First-principles data

Formula	Space group	System	Functional	Remark	Result
beta-gallium oxide	-	(Be_{Ga} + Si_{Ga}) complex, charge +1, spin 1/2, on the Ga site with 4 O at a mean 1.84 Å and the Ga site with 4 O at a mean 1.84 Å, about Cs symmetry, nucleus: Ga with 4 O at 1.83 to 1.87 Å, 3.37 Å from the atom with the most spin, mean of 2 alike	DD-PBE0 on HSE06 geometries	the isotropic part lacks core polarization	isotropic ⁶⁹Ga hyperfine coupling a -2.67 MHz; axial ⁶⁹Ga hyperfine coupling b (A∥ = a + 2b) 0.43 MHz
amorphous In-Ga-Zn oxide (In:Ga:Zn = 1:2:1)	-	O atom (bonded to 2 In and 1 Ga; 3.62 Å from the defect) at interstitial H (charge -1; as a hydroxyl; nearest metals Ga at 2.4 Å, Ga at 2.5 Å, In at 3.1 Å, Ga at 3.3 Å and Ga at 3.3 Å)	DFT (r2SCAN)	not checked against measurements; a learned potential made the glass; metals trap two of the electrons, and in HSE06 such forms are almost never as stable as charge +1; includes a lasting rearrangement of the glass; without the cell's charged background, about 0.2 eV higher per unit of positive charge; with the core hole its sign may differ	initial-state O 1s binding-energy shift (relative to its element's mean in the defect-free film) -0.27 eV; initial-state O 1s binding-energy shift (relative to the same atom without the defect) -0.16 eV
reaction Ru(cymene)(tmm)* → Ru(CH2C(CH)CH2)(cymene)* + H* on Ru(0001) precovered with 7.5 O per nm²	-	1.59 nm² cell, cymene: p-cymene, tmm: trimethylenemethane	RPBE//rev-vdW-DF2	any barrier to entering the layer is left out	energy of the transition state relative to the gas-phase reactant 1.17 eV
trigonal diniobium nitride	P3̄1m	Mg diffusion via vacancies, Nb-site substitutional–vacancy pair, vacancy also on the Nb site	optB86b-vdW on r²SCAN geometries	the same calculation in r2SCAN missed its lab check	activation energy of diffusion at a fixed vacancy concentration 3.13 eV
CH₄ on the fully Si–OH terminated Si(111) surface	-	molecular adsorption, coverage 0.87 nm⁻²	RPBE-D3//r²SCAN+rVV10	not checked against measurements; an idealized termination	adsorption energy (negative if bound) -0.14 eV
P63mc 4H-SiC with 2.78% Zn occupancy of the Si sublattice (1.3×10²¹ cm⁻³)	-	periodic supercell, dopant charge state q = 0, h site next to 4 C, undoped r2SCAN cell parameters, site point group 3m, SOC not included	DFT (r2SCAN)	not checked against measurements; another form is close in energy, and other methods may prefer it; the valence band edge is ill-defined	shift on doping of the lowest level into which the valence band edge splits (majority spin) -0.291 eV; spectral weight of the lowest level into which the valence band edge splits (majority spin) 34 %; shift on doping of the second-lowest level into which the valence band edge splits (majority spin) 0.187 eV; spectral weight of the second-lowest level into which the valence band edge splits (majority spin) 63 %
NiSi	Pnma	B migration by the interstitial mechanism, in the slowest direction, along [001]	PBEsol + harmonic transition-state theory on rescaled r²SCAN geometries and vibrations	not checked against measurements; the barrier for three-dimensional diffusion is at rougher settings; one hop wasn't confirmed by a DFT saddle, so a barrier may be higher; most of the impurity would be trapped at vacancies, so a measured diffusivity would be lower	log10 of the diffusivity in m²/s (100 °C) -22.3; log10 of the diffusivity in m²/s (400 °C) -15.1; log10 of the diffusivity in m²/s (800 °C) -11.8; activation energy of diffusion (Arrhenius slope at 400 °C) 1.19 eV; log10 of the diffusion prefactor D0 in m²/s (400 °C) -6.2
clean Ge(100)-p(2×2) with buckled dimers	-	N atom (bonded to 2 C and Zr, and to Ge of the surface; one of 2 alike) of intact adsorbed ZrCp(NMe2)3, surface coverage 0.78 nm⁻²	r²SCAN+rVV10	-	bond length N-C 1.48 Å; bond length N-Zr 2.29 Å; bond length N-Ge (to the surface) 2.12 Å; height above the adsorbate-free surface's top heavy atom 1.4 Å
hexagonal niobium diboride	P6/mmm	Ca diffusion via vacancies, Nb-site substitutional–vacancy pair, vacancy also on the Nb site	DFT (r2SCAN)	this method missed its lab check; the ideal crystal is unstable in this method	activation energy of diffusion at a fixed vacancy concentration 6.13 eV
the aqueous cleavage of the Si-O bond of Si(CH3)F2-OSiH3 (a cluster model of a low-k organosilicate) by HF with H3O⁺	-	3 further explicit waters, etchant at 1 mol/L, its parts already together, associative path	ωB97M-V/C-PCM//B3LYP-D4	this method missed its lab check	Gibbs energy of the reactant complex relative to the separated reactants (25 °C) 45.1 kJ/mol; Gibbs energy of the first transition state relative to the separated reactants (Si-F forms and H transfer, 25 °C) 77.6 kJ/mol; Gibbs energy of the first intermediate relative to the separated reactants (adduct, 25 °C) 84.2 kJ/mol; Gibbs energy of the second transition state relative to the separated reactants (2 H transfers, 25 °C) 78.0 kJ/mol; Gibbs energy of the second intermediate relative to the separated reactants (adduct, 25 °C) 54.8 kJ/mol; Gibbs energy of the third transition state relative to the separated reactants (Si-O breaks, 25 °C) 63.1 kJ/mol
GaSb (F-43m) at 6.25% C occupancy of the Sb site (1.1×10²¹ C atoms per cm³)	-	periodic impurity array (q = 0), undoped r2SCAN+rVV10 latt. params., w/o SOC	DFT (r2SCAN)	the same calculation in HSE06 missed its lab check	calculated change in the band gap (undoped host with as many holes in jellium) 0.001 eV; rise of the absorption edge (undoped host with as many holes in jellium) 0.710 eV; optical effective mass (undoped host with as many holes in jellium) 0.350 m_e; unscreened plasma energy (undoped host with as many holes in jellium) 2.08 eV
tetragonal strontium titanate	-	Ti-site vanadium, charge -1, spin 1, about C1 symmetry, nucleus: O with 1 Ti at 1.88 Å, 1 V at 1.99 Å and 3 Sr at 2.66 to 2.76 Å, 1.99 Å from the atom with the most spin, mean of 2 alike	r²SCAN on HSE06 geometries	some of the distortion may be the host's own	quadrupole coupling eQVzz/h of ¹⁷O -1.10 MHz; net spin on the atom (in its Voronoi cell) 0.002 electrons
manganese at the Σ9 (221)[11̄0] symmetric tilt grain boundary in bcc molybdenum	-	A = 0.89 nm² per solute	DFT (r2SCAN)	only its sign was checked against measurements	Rice-Wang change in the work of separation per solute atom (negative if embrittling) (solute at its most stable site on either fracture surface) -0.21 eV; change in the work of separation per area (solute at its most stable site on either fracture surface) -0.04 J/m²
AlN(0001), with OH on three in four of the top Al atoms and H2O on the rest	-	etch step *Al + *OH + HCl(g) → *Al-Cl + H2O(g) (HCl turning OH into H2O), 1.00 nm² cell	HSE06-D3(BJ)//r²SCAN+rVV10	one edge is a state of the slab's back; other bonds change too; the polar slab has an unscreened field; the saddle covers only a later part of the step; the saddle may be that of another motion; the surface is metastable, as it has a lower form	calculated gap of the thin slab with its surface states (at the transition state) 3.45 eV
F-terminated m-HfO₂(1̄11) (18.3 F nm⁻²)	-	ligand transfer F* + Al(CH3)3 → CH3* + AlF(CH3)2, which hands CH3 to a top Hf atom (originally bonded to 5 F and 3 O; already with 2 CH3 in place of as many F), A = 1.31 nm² per surface cell	r²SCAN+rVV10	the saddle covers only part of the step; the starting surface has a lower form; the surface is metastable, as it has a lower form	C-Hf distance at the transition state (a bond that the reaction forms) 2.73 Å; Al-F distance at the transition state (a bond that the reaction forms) 1.91 Å; Al-C distance at the transition state (a bond that the reaction breaks) 2.06 Å; F-Hf distance at the transition state (a bond that the reaction breaks, shorter of two) 2.04 Å; F-Hf distance at the transition state (a bond that the reaction breaks, longer of two) 3.33 Å; lower bound on the transition state's imaginary frequency 56 cm-1
amorphous indium-gallium oxide (1:5 In:Ga)	-	Ga atom (bonded to 4 O; 3.39 Å from the defect) at an O vacancy (charge 0; the missing O was bonded to 3 Ga; nearest metals Ga at 1.4 Å, Ga at 1.8 Å, Ga at 2.2 Å, Ga at 3.4 Å and Ga at 3.4 Å)	HSE06 on r²SCAN geometries	such values missed their lab check; a learned potential made the glass	quadrupole coupling C_Q of ⁷¹Ga 17.9 MHz
cubic platinum dialuminide	Fm3̄m	unsupported nanowire of diameter 0.82 nm with its axis along [100], made, 18 atoms per unit cell, composition Al₁₂Pt₆	DFT (r2SCAN)	-	share of the bulk's bonds lost in the ideal cut (bonds of up to 3.07 Å) 31 %; share of undercoordinated atoms in the ideal cut 83 %
β-silicon nitride	-	Cd_{Si}, charge -1, spin 1/2, about Cs symmetry, nucleus: N with 3 Si at 1.74 to 1.77 Å, 2.87 Å from the atom with the most spin, mean of 2 alike	DD-PBE0 on HSE06 geometries	-	isotropic ¹⁴N hyperfine coupling a 4.38 MHz; axial ¹⁴N hyperfine coupling b (A∥ = a + 2b) 3.71 MHz; quadrupole coupling eQVzz/h of ¹⁴N -1.71 MHz; net spin on the atom (in its Voronoi cell) 0.063 electrons
Ni on the Al sublattice at the Σ5 (310)[001] symmetric tilt GB of Cu3Au-type Al₃Sc	-	A = 1.06 nm² per solute	DFT (PBEsol)	not checked against measurements	Rice-Wang change in the work of separation per solute atom (negative if embrittling) (solute at its most stable site on either fracture surface) 0.40 eV
hydroxylated α-Al2O3(0001), with 15.3 bridging OH per nm²	-	Ru atom (in a molecule with no bond to the surface; bonded to 10 C) of intact adsorbed RuCp2, coverage 0.73 per nm²	r²SCAN ΔSCF on r²SCAN+rVV10 geometries	not checked against measurements; less sure for a transition metal in a compound	core-level Ru 3d5/2 binding-energy shift (relative to Ru bonded to 10 C in gaseous RuCp2) -0.83 eV; initial-state part of the Ru 3d5/2 shift (relative to Ru bonded to 10 C in gaseous RuCp2) -0.10 eV; final-state (screening) part of the Ru 3d5/2 shift (relative to Ru bonded to 10 C in gaseous RuCp2) -0.73 eV
bare monoclinic-phase ZrO₂ (1̄11) substrate	-	surface Zr atom (bonded to 6 O, and to N of the adsorbate; 0.9 Å below the adsorbate-free surface's top heavy atom) beside intact adsorbed trisilylamine, surface coverage 0.75 nm⁻²	PBEsol ΔSCF on r²SCAN+rVV10 geometries	its lab check passed, but had no case like this; its calibration, in a metal, may not carry over; at best metastable, as a reacted form is lower; less sure for a transition metal in a compound	core-level Zr 3d5/2 binding energy (from the vacuum level of the adsorbate-free surface, calibrated to one measured line) 186.33 eV
alpha-cristobalite SiO₂ (101) surface carrying 4.9 × 10¹⁴ single silanols/cm²	-	band of the Hf-O stretch of OH bonded to Hf (mixed with the bend of OH bonded to Hf; the 2nd highest in wavenumber of 3 such; one mode per cell) at the reacting site before the step Hf-O-H* + AlMe3 → Hf-O-AlMe2* + CH4 (earlier: HfCl4 binds at O-H and loses Cl as HCl, then H2O replaces the grafted group's Cl with OH, releasing HCl (three times)), A_cell = 1.6 nm²	r²SCAN+rVV10	-	mean length of the stretching bonds 1.987 Å; Cartesian force constant between the bond's two atoms (along the bond) 17.2 eV/Å²
hexagonal Ta₂AlC	P6₃/mmc	Fᵢ, ground-state configuration, F adjacent to 3 Al and 2 Ta, F₂ gas as the F reservoir	RPBE on rescaled r²SCAN geometries	not checked against measurements	solution energy (without zero-point energy) -1.74 eV; solution energy (with zero-point energy from r2SCAN) -1.73 eV
In-Ga-Zn oxide (amorphous, 1:4:1 metal atomic ratio)	-	O atom (bonded to 1 In and 2 Ga; 2.80 Å from the defect) at interstitial H (charge +1; as a hydroxyl; nearest metals Ga at 2.4 Å, Ga at 2.6 Å, In at 2.6 Å, Zn at 2.8 Å and In at 3.3 Å)	DFT (r2SCAN)	not checked against measurements; a learned potential made the glass; includes a lasting rearrangement of the glass; without the cell's charged background, about 0.2 eV higher per unit of positive charge; with the core hole its sign may differ	initial-state O 1s binding-energy shift (relative to its element's mean in the defect-free film) -0.44 eV; initial-state O 1s binding-energy shift (relative to the same atom without the defect) -0.14 eV